Simulation summary

Fe4Co5 in I4/mmm
functional: r²SCAN
net transport spin polarization along the majority-spin direction: 82 %
smallest principal value of the plasma frequency tensor: 6.68 eV
largest principal plasma frequency: 6.85 eV
bulk resistivity times mean free path, ρ_0λ: 10.1 10⁻¹⁶ Ω m²
resistivity–mean free path product along the most favorable axis: 9.2 10⁻¹⁶ Ω m²
ρ_0λ along the worst transport axis: 12.6 10⁻¹⁶ Ω m²

Fe7Ga in I4/mmm, tetragonal, (100) surface, slab: large
functional: RPBE
E_ads(H) from RPBE: -0.63 eV
DFT-RPBE CH3 adsorption energy: 0.51 eV
ΔE(*H) − ΔE(*CH3) (GGA-RPBE): -1.15 eV